ErZrCo₂ (Fm3̄m) | HSE | volume per atom: 18.1 Å³/atom
TiTaO₄ (I4̄m2), +0.8% biaxial strain in the (001) plane | r²SCAN | volume per atom: 12.6 Å³/atom
PbRuO₃ (P2₁/m) | rSCAN | volume per atom: 13.0 Å³/atom
Li₉BiSb₂ (Immm), -1.5% biaxial strain in the (001) plane | GGA-PBEsol | volume per atom: 17.0 Å³/atom